DFT results

At the r²SCAN level, the Σ37 (610)[001] symmetric tilt grain boundary in bcc W (remark: not checked against measurements) shows an ideal work of separation referenced to relaxed pristine surfaces of 6.16 J m-2 and a bulk W$_{sep}$ on the GB planes of 8.56 J m-2.